DFT results

β-Si3N4(0001) covered with NH2 (6.0 nm⁻²) and NH (6.0 nm⁻²), band of the symmetric Mo-Cl stretch of Cl bonded to Mo (one mode per cell) at the reacting site before the step N-MoCl4* + NH3 → N-MoCl3(NH2)* + HCl (earlier: MoCl5 binds at N-H and loses Cl as HCl; one surface proton had also moved), 1.5 nm² per periodic cell / GGA-PBEsol (remark: not checked against measurements; less sure, as it couples to atoms that were held) / IR intensity per cell with the field normal to the surface 10 km/mol
hydroxylated α-cristobalite SiO2(101) (single silanols, 4.9 OH/nm²), band of the antisymmetric C-H stretch of CH3 bonded to N (the lower in wavenumber of 2 such; 5 modes per cell) at the reacting site after the step O-H* + HfCp(NMe2)3 → O-Hf(C5H5)(NMe2)2* + HNMe2, 1.6 nm² per periodic cell / r2SCAN+rVV10 (remark: not checked against measurements; the product may have lower forms) / IR intensity per cell with the field normal to the surface 48 km/mol
Si(001)-2×1 with adsorbed H on all spectator sites, band of the symmetric Si-H stretch of SiH3 bonded to Si (one mode per cell) at the reacting site after the step Si2H6(g) → Si2H5* + H* (at the two atoms of one dimer (bare Si and bare Ge)), 2.4 nm² per periodic cell / GGA-PBEsol (remark: not checked against measurements; the product may have lower forms) / IR intensity per cell with the field normal to the surface 1.2 km/mol
otherwise H-covered Ge(001)-2×1, with its top layer of Si, band of the twist of SiH2 bonded to two Ge (one mode per cell) at the reacting site before the step Cl* + H* → HCl(g) (with both atoms from the first of two neighbouring top atoms that aren't dimerised (SiH-Cl and SiH-H); each site atom also has an outer H), 2.6 nm² per periodic cell / GGA-PBEsol (remark: not checked against measurements; rough, from few k-points) / in-plane IR intensity per cell (x + y) 40 km/mol